Calculated properties

formula & space group & method & result \\
\hline
Cs2 S1 Se2 Sn1 & C2/m & DFT-HSE06 & computed minimum direct band gap 3.00 eV; computed fundamental gap including spin–orbit effects 2.99 eV \\
Mg1 S3 Tl1 Y1(010) surface & Cmcm & HSE06, with the vacuum from r²SCAN+rVV10 & ionization energy of the lowest-energy surface (HSE06) 5.46 eV \\